Calculated properties

[r2SCAN] Hf3TaC4 (Pm-3m, No. 221): computed bandgap = 0.00 eV
[r²SCAN+rVV10] RbSnGeSiP3 (Cmc21, No. 36): bulk modulus B = 32 GPa